Relaxed structures from a DFT study of the etch step HBr(g) → Br (on 1 Zr) + H (on 1 O) (HBr splitting its H-Br bond, starting over Zr and O) on fluorinated monoclinic ZrO2(001), with 7.5 bridging F per nm²

They can include metastable forms, forms that only their symmetry keeps from distorting, and reference structures, such as a clean host or a free molecule. Many lattices were held, and may come from another functional. Learned potentials proposed many of the starting structures, and made any amorphous part.

A slab (1 Br, 16 F, 1 H, 56 O and 32 Zr atoms), relaxed in r2SCAN+rVV10 with the first 28 atoms held:
106
Lattice="10.2553 0 0 0 10.4642 0 0 0 27.5" pbc="T T F"
F 4.083 1.177 6
F 9.21 1.177 6
F 4.082 6.41 6.001
F 9.21 6.41 6
O 4.286 3.775 6.25
O 9.414 3.775 6.249
O 4.287 9.007 6.25
O 9.413 9.007 6.25
F 1.43 0.992 6.605
F 6.557 0.99 6.606
F 1.429 6.222 6.605
F 6.558 6.223 6.606
Zr 3.063 4.962 7.159
Zr 8.192 4.962 7.159
Zr 3.063 10.194 7.159
Zr 8.191 10.194 7.16
Zr 0.015 2.413 7.381
Zr 5.142 2.413 7.381
Zr 0.015 7.645 7.381
Zr 5.143 7.645 7.382
O 1.687 3.578 7.772
O 6.816 3.578 7.772
O 1.687 8.81 7.772
O 6.815 8.811 7.773
O 3.662 1.249 8.48
O 8.789 1.249 8.48
O 3.662 6.481 8.479
O 8.79 6.48 8.48
O 4.071 3.917 8.792
O 9.199 3.917 8.793
O 9.195 9.149 8.801
O 4.074 9.151 8.798
O 0.89 1.595 9.275
O 6.018 1.596 9.284
O 0.892 6.828 9.276
O 6.017 6.831 9.277
Zr 2.494 2.792 9.697
Zr 7.623 2.798 9.702
Zr 2.496 8.028 9.7
Zr 7.614 8.036 9.713
Zr 4.78 0.219 10.149
Zr 9.891 0.225 10.133
Zr 4.765 5.455 10.127
Zr 9.885 5.46 10.133
O 1.273 4.23 10.494
O 6.406 4.235 10.492
O 1.288 9.477 10.484
O 6.42 9.472 10.518
O 3.191 1.325 11.101
O 8.317 1.324 11.097
O 3.191 6.552 11.083
O 8.315 6.564 11.092
O 3.64 3.874 11.375
O 8.768 3.872 11.379
O 3.65 9.102 11.389
O 8.785 9.117 11.408
O 0.431 0.961 11.98
O 5.548 0.952 12.015
O 0.419 6.192 11.98
O 5.561 6.198 11.976
Zr 2.075 4.992 12.32
Zr 7.208 4.974 12.339
Zr 2.073 10.203 12.336
Zr 7.241 10.225 12.399
Zr 4.321 2.404 12.768
Zr 9.44 2.384 12.774
Zr 4.368 7.639 12.771
Zr 9.467 7.654 12.786
O 0.886 8.769 13.149
O 0.812 3.606 13.198
O 5.927 3.602 13.176
O 5.979 8.829 13.202
O 2.722 1.279 13.737
O 7.872 1.323 13.712
O 2.777 6.517 13.681
O 7.881 6.529 13.694
O 3.16 3.959 13.963
O 8.3 3.97 13.967
O 3.223 9.188 13.984
O 8.355 9.215 14.041
O 5.048 1.674 14.719
O 10.241 1.661 14.673
O 0.015 6.841 14.698
O 5.135 6.886 14.715
Zr 1.622 2.83 15.018
Zr 6.788 2.786 15.071
Zr 1.698 7.97 15.068
Zr 6.864 8.016 15.086
Zr 3.808 0.185 15.293
Zr 3.778 5.475 15.315
Zr 8.879 5.472 15.324
Zr 8.906 0.313 15.566
F 0.325 9.37 15.735
F 0.31 4.262 15.824
F 5.433 9.475 15.826
F 5.421 4.249 15.856
O 7.41 1.362 16.224
O 2.547 6.626 16.247
O 7.654 6.631 16.25
O 2.49 1.354 16.323
F 2.765 3.942 16.419
F 7.92 3.961 16.445
F 2.785 9.244 16.465
F 7.875 9.201 16.52
H 1.827 1.039 17.001
Br 10.097 1.074 17.86

A slab (1 Br, 16 F, 1 H, 56 O and 32 Zr atoms), relaxed in r2SCAN+rVV10 with the first 28 atoms held:
106
Lattice="10.2553 0 0 0 10.4642 0 0 0 27.5" pbc="T T F"
F 4.083 1.177 6
F 9.21 1.177 6
F 4.082 6.41 6.001
F 9.21 6.41 6
O 4.286 3.775 6.25
O 9.414 3.775 6.249
O 4.287 9.007 6.25
O 9.413 9.007 6.25
F 1.43 0.992 6.605
F 6.557 0.99 6.606
F 1.429 6.222 6.605
F 6.558 6.223 6.606
Zr 3.063 4.962 7.159
Zr 8.192 4.962 7.159
Zr 3.063 10.194 7.159
Zr 8.191 10.194 7.16
Zr 0.015 2.413 7.381
Zr 5.142 2.413 7.381
Zr 0.015 7.645 7.381
Zr 5.143 7.645 7.382
O 1.687 3.578 7.772
O 6.816 3.578 7.772
O 1.687 8.81 7.772
O 6.815 8.811 7.773
O 3.662 1.249 8.48
O 8.789 1.249 8.48
O 3.662 6.481 8.479
O 8.79 6.48 8.48
O 4.072 3.916 8.791
O 9.197 3.918 8.795
O 4.065 9.15 8.802
O 9.205 9.15 8.796
O 0.898 1.593 9.276
O 6.016 1.595 9.275
O 0.889 6.831 9.274
O 6.024 6.827 9.273
Zr 2.497 2.799 9.704
Zr 7.62 2.794 9.697
Zr 2.484 8.036 9.709
Zr 7.626 8.029 9.701
Zr 4.763 0.225 10.139
Zr 9.911 0.222 10.142
Zr 4.77 5.457 10.128
Zr 9.883 5.461 10.133
O 1.279 4.238 10.49
O 6.405 4.229 10.497
O 1.295 9.472 10.524
O 6.414 9.474 10.482
O 3.187 1.328 11.123
O 8.33 1.328 11.088
O 3.192 6.562 11.085
O 8.321 6.562 11.09
O 3.649 3.872 11.373
O 8.764 3.882 11.387
O 3.653 9.117 11.41
O 8.788 9.108 11.384
O 0.441 0.972 11.995
O 5.562 0.961 11.976
O 0.444 6.215 11.966
O 5.549 6.189 11.981
Zr 2.103 5.007 12.308
Zr 7.213 10.197 12.336
Zr 7.191 4.967 12.351
Zr 2.108 10.227 12.397
Zr 4.344 2.391 12.788
Zr 9.435 2.397 12.756
Zr 9.491 7.645 12.776
Zr 4.351 7.655 12.783
O 0.797 3.641 13.172
O 5.941 3.593 13.201
O 0.864 8.827 13.201
O 5.997 8.79 13.155
O 7.871 1.268 13.686
O 2.766 6.539 13.69
O 7.905 6.505 13.687
O 2.737 1.32 13.804
O 3.175 3.987 13.943
O 8.297 3.934 14
O 3.242 9.22 14.039
O 8.343 9.175 13.972
O 5.136 1.61 14.662
O 10.246 1.668 14.652
O 5.157 6.841 14.696
O 0.017 6.88 14.714
Zr 1.629 2.862 14.96
Zr 6.81 2.763 15.131
Zr 1.724 8.018 15.09
Zr 6.855 7.991 15.063
Zr 8.919 0.243 15.31
Zr 3.781 5.48 15.317
Zr 8.891 5.481 15.324
Zr 3.848 0.272 15.51
F 5.42 9.364 15.74
F 0.293 4.25 15.846
F 5.405 4.219 15.846
F 0.306 9.469 15.832
O 7.767 1.464 16.242
O 2.548 6.63 16.246
O 2.218 1.379 16.322
O 7.691 6.668 16.252
F 2.759 3.922 16.403
F 7.871 9.27 16.439
F 7.874 4.043 16.479
F 2.736 9.23 16.506
H 2.481 1.613 17.23
Br 4.811 1.106 17.831
